With rev-vdW-DF2, we obtain for the band of the O-H stretch of hydrogen-bonded OH bonded to Si (the 3rd highest in wavenumber of 3 such; one mode per cell) at the reacting site after the step O-H* + Si(nPr)(OMe)3 → O-Si(OMe)3* + C3H8 on α-cristobalite SiO2(101) with a single-silanol density of 4.9 nm⁻² (cell area 1.6 nm²) (remark: not checked against measurements; the product may have lower forms) an infrared intensity (per cell, field normal to the surface) of 270 km/mol.
With r2SCAN+rVV10, we obtain for the band of the bend of OH bonded to two Hf (the 3rd highest in wavenumber of 4 such; one mode per cell) at the reacting site before the step O-H* + HfCl4 → O-HfCl3* + HCl on amorphous HfO2 with 6.7 OH per nm² (1.2 nm² cell) (remark: not checked against measurements; one small patch, and a learned potential made the glass) an infrared intensity (per cell, field normal to the surface) of 35 km/mol.